Simulation summary

- SiC (silicon carbide) [P63mc], W replacing Si at an edge-type threading dislocation with an a-type Burgers vector, 4H form, slip vector 1/3⟨11-20⟩ on (1-100), line sense along [0001], best core structure found by energy, defect repeat distance along the line 10.1 Å: DFT (r2SCAN) distance between W and its closest neighboring atom at the core, charge 0 1.86 angstrom, q_Löwdin(W) at the dislocation core, defect charge q = 0 1.07 e, distance of the lowest-energy site from the dislocation core centre, charge state 0 0.8 angstrom, excess Voronoi volume, in the undecorated dislocation core, of the lowest-energy site for defect charge 0 36.3 %
- interstitial W in OSG (SiCOH) (a quarter of bridging linkages CH2), charge state +1, averaged over the lowest-energy site in each cell: DFT (r2SCAN) (remark: this method missed its lab check; the glass is a bond-switching model) distance from W to its nearest neighbor 1.69 angstrom